{"formula": "In-Zn-O in the amorphous phase (In:Zn at. ratio 1:5)", "case": "O atom (bonded to 4 Zn; 2.91 Å from the defect) at interstitial H (charge -1; as H on metal; nearest metals Zn at 1.7 Å, In at 1.9 Å, In at 2.8 Å, Zn at 2.8 Å and Zn at 2.9 Å)", "xc": "HSE06 on r2SCAN geometries", "remark": "such values missed their lab check; a learned potential made the glass; usually not the lowest form at this charge", "quadrupole coupling C_Q of ¹⁷O [MHz]": 2.48}
{"formula": "β-Si3N4(10-10) with 4.5 NH2 and 4.5 NH per nm²", "case": "band of the antisymmetric N-H stretch of hydrogen-bonded NH2 bonded to Si (one mode per cell) at the reacting site after the step N-H* + SiMe3(NMe2) → N-SiMe3* + HNMe2, 1.3 nm² cell", "xc": "rev-vdW-DF2", "remark": "the product may have lower forms", "mean length of the stretching bonds [Å]": 1.023}
{"formula": "hydroxylated α-Al2O3(0001) termination with 15.3 μ-OH/nm²", "case": "C atom (bonded to H, 2 C and Mg; one of 2 alike) of intact adsorbed Mg(EtCp)2, surface coverage 0.73 nm⁻²", "xc": "HSE06 ΔSCF on r2SCAN+rVV10 geometries", "remark": "its lab check passed, but had no case like this; partly dissociated, with a bond stretched by over 18%", "core-level C 1s binding energy (from the vacuum level of the adsorbate-free surface, calibrated to one measured line) [eV]": 286.45}
{"formula": "bare GaAs(110)", "case": "band of the symmetric Mo-O stretch of O bonded to Ga and Mo (one mode per cell) at the reacting site after the step MoO2Cl2 → MoO2Cl* + Cl*, 1.4 nm² cell", "xc": "rev-vdW-DF2", "remark": "the product may have lower forms", "mean length of the stretching bonds [Å]": 1.742}